r²SCAN+rVV10 gives the polar Pca2₁ phase of Hf0.5Zr0.5O2 with 6.25 cat.% Sc and compensating vacancies on 1.56% of O sites (lattice-matched to the polar phase's (111) plane under +1% biaxial strain, own minimum-energy orientation, cation disorder from a single Hf15Zr15Sc2O63 SQS) an effective coordination number of scandium of 6.1, a mean bond length at Sc sites of 2.141 Å, an effective coordination number of hafnium of 6.7, a mean bond length at Hf sites of 2.135 Å, an effective coordination number of zirconium of 6.6 and a mean bond length at Zr sites of 2.147 Å.